monoclinic manganese palladium telluride Mn₃PdTe₄ (space group C2/m, monoclinic), nickel dopant on a manganese site (next to 2 Mn and 6 Te), 1-in-12 replacement by DFT (PBE) → lattice constant a 13.95 Å, lattice constant b 4.151 Å, lattice constant c 7.215 Å, mean distance from the doped site to its 8 nearest neighbours 2.806 Å, change in volume per atom -1.413 %
Ti2SnN3Br (space group P4/mmm) by DFT (PBEsol) → lattice constant a 3.058 Å, lattice constant c 9.696 Å
Si3C2Ge (space group Imm2), B substituting for C, 10% B by DFT (PBEsol) → lattice constant a 3.160 Å, lattice constant b 10.20 Å, lattice constant c 4.918 Å, mean distance from the doped site to its 4 nearest neighbours 1.979 Å, change in volume per atom 1.515 %
orthorhombic NbRu₃Al₂ intermetallic (space group Cmmm, orthorhombic) by DFT (PBEsol) → lattice constant a 4.287 Å, lattice constant b 12.74 Å, lattice constant c 3.072 Å
SrRuO3 (space group Cmcm), N substituting for O (5-fold site), 16.7% N by DFT (PBEsol) → lattice constant a 3.167 Å, lattice constant b 10.21 Å, lattice constant c 7.409 Å, mean distance from the doped site to its 2 nearest neighbours 1.881 Å, change in volume per atom 1.267 %
monoclinic ZrTi₃Si₃Ge (space group Pm, monoclinic), ε_biaxial = +2.4%, strain plane (001) in the ordered-cell basis by DFT (PBEsol) → lattice constant a 5.215 Å, lattice constant b 3.731 Å, lattice constant c 7.042 Å
rhombohedral CrCl₃ (space group R3̄, rhombohedral) by r2SCAN+rVV10 → lattice constant a 5.950 Å, lattice constant c 17.15 Å [observed: a = 6 Å (FeCl3 type)]
orthorhombic Ga₂Al₃ intermetallic (space group Immm, orthorhombic) by DFT (PBEsol) → lattice constant a 2.894 Å, lattice constant b 4.127 Å, lattice constant c 14.05 Å
rhombohedral TaAsBr (space group R3m, rhombohedral) by PBE+D3(BJ) → lattice constant a 3.443 Å, lattice constant c 18.90 Å, density 8.621 g/cm³, mean distance to the nearest neighbour 2.601 Å, mean spacing of the layers 6.301 Å
tetragonal cobalt gallium oxide CoGa₂O₄ (space group I4₁/amd, tetragonal), antimony dopant on a cobalt site, 1-in-4 replacement by DFT (PBE) → lattice constant a 6.077 Å, lattice constant c 8.558 Å, mean distance from the doped site to its 4 nearest neighbours 2.150 Å, change in volume per atom 4.836 %
orthorhombic PdSi, aluminum dopant on a silicon site, 1-in-16 replacement by DFT (PBEsol) → lattice constant a 5.577 Å, lattice constant b 3.418 Å, lattice constant c 6.113 Å, mean distance from the doped site to its 8 nearest neighbours 2.604 Å, change in volume per atom 0.263 %
hexagonal indium gallium telluride InGaTe₂ (space group P6̄m2, hexagonal), iron dopant on a gallium site, 1-in-8 replacement by PBE+D3(BJ) → lattice constant a 4.205 Å, lattice constant c 16.75 Å, mean distance from the doped site to its 4 nearest neighbours 2.530 Å, change in volume per atom -1.248 %
orthorhombic ThIr intermetallic (space group Cmcm, orthorhombic), gallium dopant on an iridium site, 1-in-12 replacement by r2SCAN meta-GGA → lattice constant a 3.941 Å, lattice constant b 11.40 Å, lattice constant c 4.223 Å, mean distance from the doped site to its 9 nearest neighbours 3.064 Å, change in volume per atom 1.137 %
orthorhombic potassium lanthanum fluoride KLaF₄ (space group Pmn2₁, orthorhombic), calcium dopant on a potassium site, 1-in-4 replacement by DFT (PBEsol) → lattice constant a 3.829 Å, lattice constant b 6.649 Å, lattice constant c 7.370 Å, mean distance from the doped site to its 5 nearest neighbours 2.263 Å, change in volume per atom -2.672 %
monoclinic GeSi₅N₈ (space group Pm, monoclinic) by DFT (PBE) → lattice constant a 7.722 Å, lattice constant b 2.957 Å, lattice constant c 7.746 Å
monoclinic Sb₄Se₃Te₃ (space group Cm, monoclinic) by PBE+D3(BJ) → lattice constant a 19.48 Å, lattice constant b 4.149 Å, lattice constant c 7.187 Å, density 6.375 g/cm³, mean distance to the nearest neighbour 2.890 Å, β of the conventional cell 97.09 °